Simulation summary

When trigonal PtAg2Br6 in P-3, trigonal is calculated with r²SCAN+rVV10, the density ρ is 6.48 g/cm3, the signed distance to the hull of all other phases (positive above) is 56 meV atom⁻¹ and the cohesive energy per atom is 2.73 eV/atom.

We ran r²SCAN+rVV10 on orthorhombic Ba4Na2O in C222, orthorhombic and found that its density ρ is 2.92 g/cm3 and its cohesive energy per atom is 2.81 eV/atom.

We ran r²SCAN+rVV10 on tetragonal Bi2AuLi2 in I4_1/amd, tetragonal and found that its width of the energy window where the principal components of Re ε differ in sign is 0.00 eV, its C* (CIE L*C*h) is 5, its CIELAB lightness is 73, its CIELAB a* is 5, its b* color value (+ yellow, − blue) is -2 and its lowest plasma energy ħω_p over all polarisations is 2.80 eV.

When orthorhombic CuLa2KSeS3 in Cmcm, orthorhombic is calculated with r2SCAN meta-GGA, the formation energy is -1.93 eV/atom.

We ran r2SCAN meta-GGA on defect pyrochlore potassium tantalate and found that its magnetization M is 0.00 μ_B/atom.

We ran HSE06 hybrid DFT on HgSn2Br6 in C2/m and found that its computed electronic band gap is 2.65 eV.

We ran BEEF-vdW against the same mixture on HoCu2In in Fm-3m (compare: mixture) and found that its BEEF-vdW decomposition energy ΔEd (compound minus competing-phase mixture) is 2 meV atom⁻¹.

When trigonal ZrSO7Se in P3, trigonal is calculated with DFT (PBEsol), the atomic volume is 16.4 Å³/atom.